Simulation summary

Compound & Space group & Functional & a-axis electrical conductivity per relaxation time σ/τ of the undoped material at 300 K [×10¹⁸ per Ω m s] & a-axis electrical conductivity per relaxation time σ/τ of the undoped material at 600 K [×10¹⁸ per Ω m s] & a-axis electrical conductivity per relaxation time σ/τ of the undoped material at 900 K [×10¹⁸ per Ω m s] \\
\hline
Mo3Te2Se2S2 & P3m1 & HSE06+SOC & 28 & 28 & 30 \\